(210)-oriented IrZn surface (space group Pm-3m)
functional: r2SCAN
work function φ: 4.7 eV

(010)-oriented LaRhSb surface (space group Pnma)
functional: r2SCAN+rVV10
work function φ: 3.5 eV

(10-14)-oriented N<sub>2</sub>NbY surface (space group R-3m)
functional: PBE
work function φ: 2.3 eV

(112)-oriented AuDyPdSi<sub>2</sub> surface (space group I-4m2)
functional: r2SCAN
work function φ: 4.4 eV

(112)-oriented ThCr2Si2-type As<sub>2</sub>BaPd<sub>2</sub> surface
functional: r2SCAN
work function φ: 3.5 eV

WPt (space group P4/mmm), (001) surface
functional: PBE
work function φ: 4.4 eV

(103)-oriented B<sub>2</sub>BeIr<sub>2</sub> surface (space group I4/mmm)
functional: PBE
work function φ: 4.5 eV

IrB2 (space group I4/mmm), (103) surface
functional: r2SCAN+rVV10
work function φ: 4.7 eV

(110)-oriented CsCl-type InRh surface
functional: r2SCAN
work function φ: 4.7 eV

(10-10)-oriented Ba<sub>4</sub>GaIr<sub>3</sub> surface (space group P-3m1)
functional: r2SCAN
work function φ: 1.9 eV

SrIr2B2 (space group I4/mmm), (001) surface
functional: PBE
work function φ: 2.2 eV

(10-11)-oriented α-hafnium surface
functional: r2SCAN
work function φ: 3.9 eV
experimental value: Hf (P63/mmc): work function = 3.9 eV (commercially pure, 0.2-3% Zr)

Ti3Pt2Bi2 (space group I4/mmm), (001) surface
functional: r2SCAN+rVV10
work function φ: 4.3 eV

(011)-oriented La<sub>5</sub>P<sub>4</sub>Se surface (space group Immm)
functional: r2SCAN+rVV10
work function φ: 3.1 eV

(110)-oriented B2 CuPd surface (space group Pm-3m)
functional: PBE
work function φ: 5.0 eV

(0001)-oriented CuSiSr<sub>2</sub> surface (space group P6<sub>3</sub>/mmc)
functional: r2SCAN+rVV10
work function φ: 3.2 eV

Nb (space group Im-3m), (321) surface
functional: PBE
work function φ: 4.0 eV
experimental value: Nb (bcc, Im-3m): work function = 3.99 eV (thermal work function)

Ca2AuSi (space group C2/m), (100) surface
functional: r2SCAN
work function φ: 2.6 eV

YZrTe (space group P4/nmm), (001) surface
functional: PBE
work function φ: 2.9 eV

NiB (nickel monoboride) (space group Cmcm), (111) facet, spin polarisation off
functional: r2SCAN
work function φ: 5.3 eV

(110)-oriented La<sub>3</sub>Tl<sub>5</sub> surface (space group Cmcm)
functional: r2SCAN
work function φ: 3.6 eV

(001)-oriented Ba<sub>3</sub>OPt surface (space group Pnma)
functional: r2SCAN+rVV10
work function φ: 2.5 eV

LaSn (space group Cmcm), (010) surface
functional: PBE
work function φ: 2.5 eV

Hf2Pd (space group I4/mmm), (001) surface
functional: r2SCAN
work function φ: 4.4 eV

(0001)-oriented Cu<sub>4</sub>LaSr<sub>2</sub> surface (space group R-3m)
functional: PBE
work function φ: 2.7 eV

(0001)-oriented CTl<sub>2</sub>Zr<sub>2</sub> surface (space group P-3m1)
functional: r2SCAN
work function φ: 4.3 eV

(001)-oriented IrPS surface (space group P2<sub>1</sub>/c)
functional: r2SCAN
work function φ: 4.9 eV

LaSi<sub>2</sub> (lanthanum disilicide) (space group P6/mmm), (10-11) facet
functional: PBE
work function φ: 3.8 eV

(101)-oriented GePtYb surface (space group Pnma)
functional: r2SCAN+rVV10
work function φ: 3.2 eV

(100)-oriented BiCaPd surface (space group F-43m)
functional: r2SCAN+rVV10
work function φ: 4.0 eV

(001)-oriented AlSnZr surface (space group P4/nmm)
functional: r2SCAN
work function φ: 4.0 eV

BaZn (space group Pm-3m), (111) surface
functional: PBE
work function φ: 2.5 eV